Simulation summary

GaTa4Se8 (F-43m), element: Se | DFT (r2SCAN) | mean screening shift of the Se 3d5/2 core level: 0.26 eV